- K3NaB3N3 (P3): r2SCAN, from the optical spectrum free-carrier plasma energy 3.49 eV
- ThIr3 (Pm-3m): r²SCAN calculated band gap 0.00 eV; vs observed: ThIr3 (phase not stated): band gap 0 eV (a metal, no gap)
- Tm2ZnGa3 (P3m1): r²SCAN (remark: 4f levels left out) calculated band gap 0.00 eV
- CaTa2O6 (P-31m): PBE0 calculated band gap 6.68 eV; vs observed: CaTa2O6 (phase not stated): band gap 4.0 eV